First-principles data

[r2SCAN+rVV10] α-cristobalite SiO2(101) surface with 4.9 single silanol groups per nm², surface O atom (bonded to Si, and to Sb of the adsorbate; 0.4 Å below the adsorbate-free surface's top heavy atom) beside the adsorbed product of the step O-H* + SbCl3 → O-SbCl2* + HCl, coverage 0.61 × 10¹⁴ cm⁻² (remark: the product may have lower forms): bond length O-Si = 1.60 Å, bond length O-Sb (to the adsorbate) = 1.93 Å